| Formula | Symmetry | System | Theory | Result |
|---|---|---|---|---|
| Ge2V2Te5 | P-3m1, #164 | P-3m1 ordering, 43% unlike pairs | rVV10 | V/N 27.5 Å3/atom |
| Mn3CuF8 | P2/m | - | DFT (PBEsol) | avg. NN distance at the Cu site (6 neighbors) 2.087 Å |